clean Si(001) 2×1, reaction AsH2C(CH3)3(g) → AsHC(CH3)3* + H* (dissociative adsorption) at the two atoms of one dimer (bare Si and bare Si), in-plane supercell area 2.36 nm² / rev-vdW-DF2//r²SCAN+rVV10 (remark: not checked against measurements) / reactant adsorption energy (negative if bound) -1.30 eV / reaction energy relative to the separated reactants -2.38 eV